1. Cu1 Ga1 Mg3 Pd1 Y3 (P3), neutral N interstitial defect, 27-atom supercell: r2SCAN density of states within about 0.4 eV of the Fermi energy 0.631 states/eV per atom